DFT results

| crystal | symmetry | system | method | result |
|---|---|---|---|---|
| RbVMoO$_{6}$ | P1 | no spin | r2SCAN | formation enthalpy -2.33 eV per atom |
| ScTeBr | Pmmn | - | r2SCAN+D4 | effective mass of electrons 1.35 m_e |
| Na$_{3}$BiO$_{3}$ | I$\bar{4}$3m | - | r2SCAN | volume 15.8 Å^3/atom |
| BaPbSn$_{2}$O$_{6}$ | Imm2 | - | r2SCAN | theoretical E$_{g}$ (direct) 1.91 eV |
| NiZn$_{3}$ | Fm$\bar{3}$m | - | r2SCAN | volume 12.6 Å^3/atom |
| BaBe2Cl6 | C2 | - | r2SCAN+rVV10 | crystallographic density D$_{x}$ 3.01 g/cm3; atomisation energy per atom 4.11 eV per atom |
| Li3Cu2SbO6 | C2/m | - | r2SCAN | crystallographic density D$_{x}$ 5.23 g/cm3; E$_{hull}$ (compound itself excluded from the hull) 36 meV/atom; atomisation energy per atom 4.23 eV per atom |
| Ti$_{3}$ON$_{2}$ | Immm | - | r2SCAN | volume 9.6 Å^3/atom |
| Hg$_{2}$Mo$_{2}$O$_{7}$ | P$\bar{1}$ | - | r2SCAN | volume 15.1 Å^3/atom |
| KIr$_{2}$As$_{2}$ | I4/mmm | - | r2SCAN+rVV10 | transport spin polarization (negative if minority spins dominate) 0.0 %; root-mean-square Fermi speed ⟨v_F²⟩^(1/2) 6.24 10⁵ m/s; lowest intraband plasma frequency over all polarization directions 1.82 eV; ρ$_{0λ}$ 25.6 10⁻¹⁶ Ω m²; ρ × λ (best axis) 18.8 10⁻¹⁶ Ω m²; ρλ figure of merit along the least favorable axis 96.0 10⁻¹⁶ Ω m² |
| CuZn4Te4Br | Cm | - | r2SCAN+rVV10 | formation enthalpy -0.48 eV per atom |
| Li$_{2}$CN$_{2}$ | I4/mmm | - | HSE06 | theoretical E$_{g}$ 4.89 eV |
| PbZr(BO$_{3}$)$_{2}$ | R$\bar{3}$ | temperature: 300 | Boltzmann equation in r2SCAN | r2SCAN direction-averaged lattice thermal conductivity κ$_{L}$ at 300 K 2.3 W/m-K |
| KNaB$_{10}$C$_{2}$ | I4/m | - | r2SCAN | static relative permittivity 7.7 |
| RbUCl$_{6}$ | R$\bar{3}$ | - | r2SCAN+rVV10 | volume 29.1 Å^3/atom |
| Hg$_{3}$(BO$_{3}$)Cl | R3m | - | HSE06 | theoretical E$_{g}$ (direct) 3.24 eV |
| PtTiS4 | P-3m1 | temperature: 300 | Boltzmann equation in PET-MAD, on a structure that the potential relaxed and DFT didn't | relative weight of the Wigner coherence term in κ$_{lat}$ at 300 K (BTE with an ML interatomic potential) 1 %; proportion of heat-carrying phonon scattering due to 4-phonon interactions at 300 K (Peierls-Boltzmann equation, machine-learning force field) 11 %; mean free path above which phonons carry half of the heat at 300 K (Boltzmann transport, machine-learned potential) 131.5 nm |
| PtTe$_{2}$Br$_{6}$ | P$\bar{1}$ | - | HSE06 | theoretical E$_{g}$ (direct) 2.11 eV |
| SrPdAg | P$\bar{6}$m2 | - | r2SCAN | magnetic moment 0.00 Bohr magnetons per atom |
| Hg$_{8}$Nb$_{8}$O$_{25}$Se$_{3}$ | P$\bar{4}$ | - | r2SCAN | volume 14.2 Å^3/atom |
| Nb$_{6}$ZnTe | Pm$\bar{3}$ | - | r2SCAN | crystallographic density D$_{x}$ 8.78 g/cm3; E$_{hull}$ (compound itself excluded from the hull) 45 meV/atom; atomisation energy per atom 5.42 eV per atom; total density of states (TDOS) at E$_{F}$ 1.15 per eV per atom |
| Li$_{8}$ZrO$_{6}$ | R$\bar{3}$ | - | HSE06 | volume 8.8 Å^3/atom |
| CuGa$_{2}$Ge$_{2}$P$_{5}$ | C2 | temperature: 300 | Boltzmann equation in PET-MAD, on a structure that the potential relaxed and DFT didn't | average lattice thermal conductivity at 300 K from the Boltzmann transport equation with a machine-learned potential 32.79 W/m-K; MLIP-BTE lattice thermal conductivity κ$_{L}$ in the best-conducting direction at 300 K 34.13 W/m-K; smallest principal value of the MLIP-based BTE lattice thermal conductivity tensor at 300 K 32.02 W/m-K; κ$_{L}$,max/κ$_{L}$,min at 300 K (MLIP, BTE) 1.07; directionally averaged lattice thermal conductivity κ$_{L}$ of the isotopically pure crystal at 300 K from the phonon BTE with an ML potential 34.29 W/m-K; average phonon broadening relative to mode frequency at 300 K from the BTE with a machine-learning force field 0.8 % |
| ZrSiS | P4/nmm | - | r2SCAN | ρ(300 K) for 8 nm × 8 nm wire from r2SCAN 60.2 μΩ·cm |
| TiRh$_{2}$ | Pnma | wavelength: 633, thickness: 10 | r2SCAN | lowest plasma energy E$_{p}$ over electric-field directions 2.10 eV; R at 633 nm 57 %; localized surface plasmon resonance quality factor −ε$_{1}$/ε$_{2}$ at 633 nm 0.00; L* colour parameter 80; a* 1; b* value -2 |
| wurtzite-derived Zn$_{2}$PN$_{3}$ | - | - | r2SCAN | magnetic moment 0.00 Bohr magnetons per atom |
| PtZnSn | F$\bar{4}$3m | - | LDA | formation enthalpy -0.45 eV per atom |
| CaBi$_{2}$Te$_{4}$ | R$\bar{3}$m | - | HSE06 | theoretical E$_{g}$ 1.15 eV |
| Lu2SnI2 | P-3m1 | - | r2SCAN+rVV10 | formation enthalpy -1.16 eV per atom |
| Ca$_{5}$Al$_{5}$Si$_{3}$H$_{2}$ | R3m | - | r2SCAN | theoretical E$_{g}$ 0.00 eV |
| LaGa$_{2}$Al$_{2}$ | I4/mmm | - | r2SCAN | crystallographic density D$_{x}$ 5.44 g/cm3; atomisation energy per atom 3.91 eV per atom; total density of states (TDOS) at E$_{F}$ 0.45 per eV per atom |
| BaCa7Br8F8 | Pmm2 | - | r2SCAN | electronic dielectric permittivity ε$_{el}$ (r2SCAN meta-GGA) 3.13 |